First-principles data

gaseous Ni(OH)2, name: dihydroxonickel / binary-encounter-Bethe (BEB) theory on G0W0 levels//ωB97X-D3(BJ) (remark: not checked against measurements) / total electron ionization cross section at 12 eV: 0.118 Å² / total electron ionization cross section at 15 eV: 0.904 Å² / total electron ionization cross section at 20 eV: 2.34 Å² / total electron ionization cross section at 30 eV: 4.45 Å² / total electron ionization cross section at 50 eV: 6.60 Å² / total electron ionization cross section at 70 eV: 7.41 Å²
Pt(MeCp)Me3 adsorbed on GaN(0001), with OH on three in four of the top Ga atoms and H2O on the rest, associative (non-dissociative) adsorption at 0.95 nm⁻² / rev-vdW-DF2//r2SCAN+rVV10 (remark: not checked against measurements; the slab has an unscreened polarization field; the surface is metastable, as it has a lower form) / E_ads (negative for stable adsorption): -0.52 eV
amorphous GaZnO_x (Ga/Zn = 5/1), O atom (bonded to 2 Ga and 1 Zn; 3.55 Å from the defect) at an O vacancy holding one H (charge -1; as H on metal; the missing O was bonded to 3 Ga; nearest metals Ga at 1.5 Å, Ga at 1.5 Å, Ga at 1.8 Å, Ga at 3.3 Å and Ga at 3.5 Å) / r2SCAN meta-GGA (remark: not checked against measurements; a learned potential made the glass; metals trap two of the electrons; without the cell's charged background, about 0.2 eV higher per unit of positive charge; with the core hole its sign may differ) / O 1s binding energy shift without final-state effects, relative to the O average in the defect-free film: -0.07 eV / defect-induced initial-state shift in the O 1s binding energy of the same atom: -0.01 eV
transition state for the gas-phase ligand-exchange reaction Mo(CH2CHCH2)4 + BH3 → MoH(CH2CHCH2)3 + BH2CH2CHCH2, step 1 of 2 on the singlet surface / ωB97X-D3(BJ) / molybdenum–carbon distance for the bond that the reaction cleaves: 2.39 Å / bond order (Mayer) of the Mo–C bond broken on going from reactants to products: 1.17 / boron–hydrogen distance for the bond that the reaction cleaves: 1.23 Å / bond order (Mayer) of the B–H bond broken on going from reactants to products: 0.93 / r_Mo–H (bond formed during the reaction): 3.49 Å / Mayer bond order of the Mo–H bond formed in the reaction: 0.00
(101)-oriented alpha-cristobalite SiO2 with a silanol number of 4.9 OH/nm2 (all single silanols), reaction O-H* + Nb(OEt)5 → O-Nb(OEt)4* + EtOH (first ligand exchange), periodic cell with a 1.63 nm² cross section / HSE06-D3(BJ)//r2SCAN+rVV10 (remark: r2SCAN+rVV10 missed its lab check on barriers) / reaction barrier with respect to the adsorbed initial state: 0.03 eV / TS energy relative to isolated reactants: -1.52 eV / backward activation energy from the adsorbed product complex: 0.43 eV / overall barrier height including desorption, max(Ej − Ei) over all states i and later states j: 0.88 eV
free-standing GeO2(100) thin film (rutile, P42/mnm, 6 cation layers), 2×2 lateral supercell (A = 51 Å²), top and bottom surfaces each carrying 5 H2O / LDA on r2SCAN+rVV10 geometries (remark: the same calculation in r2SCAN+rVV10 missed its lab check) / specific surface energy (mean of both faces, relative to the crystal and free H2O at 0 K): -0.96 J/m² / energy of adsorption on the initially bare film, per H2O (negative when energetically favoured): -1.476 eV
H2 adsorbed on the Si-terminated TaSi2(10-12) surface pre-covered by 9.2 Cl nm⁻², simulation cell of 1.53 nm² in the surface plane / RPBE//rev-vdW-DF2 (remark: the same calculation in rev-vdW-DF2 missed its lab check on clean surfaces; the surface itself rearranges; the layer rearranges into a lower form than its reference; may include a further rebuilding of the surface; the layer is metastable) / adsorption energy (negative values indicate binding): 0.01 eV / ΔΔE_ads vs. clean surface (positive = weaker binding): 0.00 eV
substitutional F at the O site in a-InGaZnO with In:Ga:Zn = 3:1:1, on the O site with neighbors Zn (1.96 Å), Zn (2.06 Å), In (2.08 Å) and Zn (2.14 Å) in the pristine host / HSE06 hybrid DFT (remark: a learned potential made the glass; not checked against measurements; one site in one model) / Fermi level, counted upwards from the conduction band minimum, at which the ion takes two electrons and parts into a neutral O vacancy and a distant ion (charge +1): 0.90 eV
hydroxylated monoclinic HfO2(-111), with 2.3 terminal OH and 2.3 bridging OH per nm², Cl atom (in Cl5W; bonded to W; Cl-W 2.28 Å; one of 2 alike) of reacted WCl6 (split into Cl5W (on Hf and O) and Cl (on Hf)), coverage 0.76 per nm² / r2SCAN+rVV10 (remark: other products may be lower) / height along the surface normal, measured from the adsorbate-free slab's topmost heavy atom: 2.0 Å
the aqueous cleavage of the B-O bond of B(OH)F-OSi(OH)3 (a cluster model of borosilicate glass) by HF with H3PO4, 3 further explicit waters, etchant at 1 mol/L, its parts already together, associative path / ωB97M-V/C-PCM//B3LYP-D4 (remark: this method missed its lab check) / Gibbs energy change ΔG for forming the prereaction complex from the separated reactants at 25 °C: 23.8 kJ mol⁻¹ / relative Gibbs energy of TS1 (B-F bond forming and H transfer, 25 °C, separated reactants taken as zero): 32.3 kJ mol⁻¹ / free energy of intermediate 1 (adduct) at 25 °C with respect to the separated reactants: 0.8 kJ mol⁻¹ / Gibbs energy ΔG at 25 °C of transition state 2 (2 hydrogen transfers) referenced to infinitely separated reactants: 33.0 kJ mol⁻¹ / ΔG(separated reactants → adduct Int2) at 25 °C: -12.7 kJ mol⁻¹ / relative Gibbs energy of the post-reaction complex (25 °C, separated reactants as zero): -8.4 kJ mol⁻¹
Ta (Im-3m), interstitial N next to a vacancy of Ta / r2SCAN meta-GGA / relaxation volume in a 216-site supercell: -2.9 Å^3 / d_min(defect–Ta): 2.12 Å / offset of the N atom from the centre of the vacant lattice site: 1.58 Å / Q_Bader(N), defect atom: -1.74 e
Cl/diamond(100), coverage 15.8 Cl nm⁻², adsorbed on the clean 2×1 reconstruction with symmetric dimers, lateral cell area of 1.01 nm² / HSE06//r2SCAN+rVV10 (remark: a rebuilt layer, which a real surface needn't reach; r2SCAN+rVV10 missed its lab check on level shifts; r2SCAN+rVV10's magnetism here may be an artefact) / E_HOMO of the slab's top half (vs. vacuum level): -5.64 eV / conduction band edge of the slab's upper half on the absolute (vacuum) scale: -4.48 eV
SrZrO3 (perovskite, 8 f.u.) with 1 In-for-Zr and 1 Ta-for-Zr substitutions, most stable configuration found, cell and ions fully relaxed, P-1 symmetry / r2SCAN+rVV10 (remark: not checked against measurements) / CN_eff(Zr): 6 / maximum atomic displacement of Zr relative to its ideal position: 0.00 Å / average Ta bond length: 1.996 Å / smallest nearest-neighbor distance around Ta: 1.964 Å / CN_eff(Ta): 6 / maximum atomic displacement of Ta relative to its ideal position: 0.00 Å
bare C54-phase TiSi2(001), O atom (bonded to C and Si; one of 2 alike) of intact adsorbed Si(OEt)4, surface concentration Γ = 0.64 nm⁻² / PBEsol ΔSCF on r2SCAN+rVV10 geometries (remark: not checked against measurements; the thin slab distorts; the surface is metastable, as it has a lower form) / core-level O 1s binding-energy shift (relative to O bonded to C and Si in gaseous Si(OEt)4, after adding the adsorbate-free surface's work function): -1.73 eV
the second intermediate in the aqueous cleavage of the Ge-Ge bond of Ge(OH)2-Ge on an edge of a ten-atom cage cut from germanium and capped with H, as on a (100) face (a cluster model of germanium) by HF2⁻, 3 further explicit waters, etchant at 1 mol/L, associative path; at this point: with the bond broken and a new group on the center / ωB97M-V/SMD//B3LYP-D4 / IAO charge on the central Ge atom: 1.38 e / IAO partial charge of the leaving germanium atom: -0.39 e / Wiberg bond order of the new Ge–F bond: 0.61
one argon atom introduced into the amorphous MoN structure, in one cell, at the highest saddle of the easiest endless path, with nearby atoms Mo 2.30, N 2.39, N 2.42, Mo 2.50, N 2.51 Å away, without zero-point energy / PBEsol on rescaled r2SCAN geometries (remark: not checked against measurements; the glass itself settled at a site, which makes this unsure; a saddle's energy may be too low, if the glass itself settled; a most stable site has a host atom moved to another place, and a lower one may have been missed; for H in metallic glasses such barriers are mostly above the measured ones; a learned potential made the glass) / diffusivity activation energy (Ea): 4.87 eV
surface reaction O3(ads) → O2(ads) + O(ads) on Cp-covered Ru(10-15) (1.8 Cp nm⁻²), simulation cell of 1.69 nm² in the surface plane / r2SCAN+rVV10//rev-vdW-DF2 (remark: the same calculation in rev-vdW-DF2 missed its lab check on clean surfaces' barriers; the layer rearranges into a higher form than its reference, and a lower one may exist; no saddle, as the path falls straight to the products; a reactant or product has no intact minimum) / highest energy on the proposed pathway, relative to the vapor-phase reactant: -4.30 eV
Si(110) with adsorbed H covering the rest of the surface, band of the antisymmetric Ga-Cl stretch of Cl bonded to Ga (one mode per cell) at the reacting site after the step GaCl3(g) → GaCl2* + Cl* (at two bonded surface atoms (bare Si and bare Si)), lateral cell size 1.3 nm² / DFT (PBEsol) (remark: not checked against measurements; the product may have lower forms) / per-cell infrared absorption intensity for light polarized normal to the surface: 1.1 km/mol
MgF2(110), ligand transfer F* + BCl3 → Cl* + BFCl2, which hands Cl to a top Mg atom (originally bonded to 5 F; already with 1 Cl in place of as many F), 1.58 nm² cell / RPBE//r2SCAN+rVV10 (remark: not checked against measurements) / ΔE_ads before reaction (negative if bound): 0.21 eV / ΔE_rxn (separated reactants → adsorbed products, before desorption): 0.80 eV
amorphous multicomponent oxide with In, Ga and Zn cations in a mole ratio of 1:2:1, O atom (neighbours Ga at 1.87 Å (which has 4 O), Zn at 1.92 Å (4 O), Zn at 1.97 Å (4 O), Zn at 2.06 Å (4 O)), defect-free quenched configuration #7 / r2SCAN meta-GGA (remark: not checked against measurements; a learned potential made the glass) / O 1s binding energy shift without final-state effects, relative to the O average in the defect-free film: 0.83 eV
interstitial H atom in the vicinity of the a-La2O3/a-SiO2 interface, 3.0 Å deep in the a-La2O3 layer measured from interface 2, with bonds to 1 La and 1 O when charged +1, and to 3 La when charged -1 / HISS (remark: one site in one model; its depth differs with its charge; the same calculation in HSE06 missed its lab check) / +1/-1 CTL referenced to the VBM of amorphous La2O3: 3.70 eV
wurtzite-phase Zn0.67Mg0.33O (0001) layer between two grounded Al-terminated RhAl (001) contacts, N = 8 cation planes, zigzag-chain ordering of the minority cation, RhAl (CsCl type) strained to the film, monodomain / RPBE on r2SCAN+rVV10 geometries (remark: the same calculation in HSE06 missed its lab check; the electrode is strained by up to 5.8%; an interface reacted; a band edge is near the Fermi level in r2SCAN+rVV10, so carriers may spill into the film) / n-type Schottky barrier with polarisation pointing away from the interface: -0.78 eV / electron barrier height for polarization directed toward the interface: -0.25 eV / EF − EV at the interface that the polarisation points away from: 2.60 eV / hole injection barrier at the electrode to which the polarization points: 2.07 eV
amorphous multicomponent oxide with In, Ga and Zn cations in a mole ratio of 4:1:1, O atom (bonded to 3 In and 1 Ga; 2.87 Å from the defect) at an O vacancy (charge +2; the missing O was bonded to 3 In and 1 Ga; nearest metals Ga at 2.3 Å, In at 2.6 Å, In at 2.6 Å, In at 2.6 Å and Zn at 2.7 Å) / HSE06 on r2SCAN geometries (remark: such values missed their lab check; a learned potential made the glass; the sign means little, as η is near 1) / electric quadrupole coupling constant C_Q of the O-17 nucleus: -1.63 MHz
initially clean Mo(110) surface with H at a coverage of 28.6 × 10¹⁴ cm⁻², recoil ejection of MoH2 from the surface, 6.639 eV outward normal kick, whole MoH2 moiety, anchored by 6 Mo-Mo and 5 Mo-H back-bonds, Mo 1.59 Å below the highest atom, 0.84 nm² cell, 0 K, 1 trajectory / r2SCAN molecular dynamics / increase in potential energy at t = 16.19 fs: 0.95 eV / increase in potential energy at t = 31.59 fs: 2.15 eV / increase in potential energy at t = 49.19 fs: 3.41 eV / increase in potential energy at t = 73.39 fs: 4.45 eV / increase in potential energy at t = 104.42 fs: 4.96 eV / increase in potential energy at t = 145.54 fs: 5.57 eV
3C-SiC (F-43m) with S on 3.12% of the C sites (1.5×10²¹ cm⁻³), periodic array of neutral dopants, at the undoped r2SCAN lattice, no spin-orbit coupling / LAK on r2SCAN geometries (remark: the same calculation in HSE06 missed its lab check) / optical effective mass m*_opt from rigidly filling the undoped host's conduction band with as many electrons: 0.419 m_e / unscreened free-carrier plasma energy from rigid filling of the undoped host's conduction bands to the same electron concentration: 3.15 eV
gas-phase reaction of HfF4 with Al(N(CH3)2)3 giving Hf(N(CH3)2)F3 and Al(N(CH3)2)2F by ligand exchange / ωB97M-V//ωB97X-D3(BJ) (remark: not checked against measurements) / ΔH of reaction at 298 K: 0.6 kJ mol⁻¹ / Gibbs free energy of reaction at 100 °C and 1 bar: -14.8 kJ mol⁻¹ / Gibbs free energy of reaction at 200 °C and 1 bar: -18.4 kJ mol⁻¹ / Gibbs free energy of reaction at 300 °C and 1 bar: -22.0 kJ mol⁻¹ / Gibbs free energy of reaction at 400 °C and 1 bar: -25.4 kJ mol⁻¹
an N vacancy with added F near the interface of Al2O3 on Al0.25Ga0.75N(0001), 1.5 Å into the Al0.25Ga0.75N from interface 1, the Ga face, (0001), of Al0.25Ga0.75N against Al2O3 / r2SCAN meta-GGA (remark: one site in one model; not checked against measurements) / energy required to remove the F atom to a free neutral atom at fixed defect charge 0: 5.53 eV
Cl_O in a-InGaZnO4 (cooling rate 3 K/ps), O position, pre-defect bond distances (Å): 1.88 (Ga), 2.02 (Zn), 2.10 (Zn), 2.29 (In) / HISS (remark: a learned potential made the glass; not checked against measurements; one site in one model; includes a lasting rearrangement of the glass) / Fermi level, counted upwards from the conduction band minimum, at which the ion takes two electrons and parts into a neutral O vacancy and a distant ion (charge +1): 0.34 eV
bare Rh(111), band of the symmetric Rh-C stretch of C bonded to O and three Rh (mixed with the motion of the slab's own bonds; one mode per cell) at the reacting site after the step Ni(CO)4 → Ni(CO)3* + CO*, 1.0 nm² cell / DFT (PBEsol) (remark: the product may have lower forms) / average bond length for the stretching mode: 2.057 Å
ordered Hf0.5Zr0.5O2 (Pc), (W_Hf–La_Zr) defect complex, polar orthorhombic phase, Hf and Zr in alternate (001) planes, charge -2, spin 3/2, about C1 symmetry, nucleus: O with 2 Zr at 2.01 to 2.14 Å and 1 W at 2.06 Å, 2.06 Å from the atom with the most spin / DD-PBE0 on HSE06 geometries / isotropic ¹⁷O hyperfine constant A_iso: -3.97 MHz / anisotropic part b of the ¹⁷O hyperfine interaction (A∥ = a_iso + 2b): 2.08 MHz / Voronoi spin population of the atom: 0.112 electrons
amorphous In-Ga-Zn oxide (In:Ga:Zn = 1:3:2), O atom (bonded to 2 Ga and 2 Zn; 3.53 Å from the defect) at interstitial H (charge -1; as a hydroxyl; nearest metals Ga at 2.4 Å, Zn at 2.5 Å, In at 2.6 Å, Zn at 2.8 Å and Zn at 2.8 Å) / r2SCAN meta-GGA (remark: not checked against measurements; a learned potential made the glass; metals trap two of the electrons, and in HSE06 such forms are almost never as stable as charge +1; without the cell's charged background, about 0.2 eV higher per unit of positive charge; with the core hole its sign may differ) / O 1s binding energy shift without final-state effects, relative to the O average in the defect-free film: 0.59 eV / defect-induced initial-state shift in the O 1s binding energy of the same atom: 0.13 eV
bare Ir(111), ordered monolayer of the alcohol C8H18O (R-OH → RO* + ½ H2, R = octyl) / r2SCAN+rVV10 on rev-vdW-DF2 geometries (remark: this kind of calculation missed its lab check) / packing density with the lowest energy per molecule among 3.93, 4.49 and 5.24: 3.93 molecules/nm²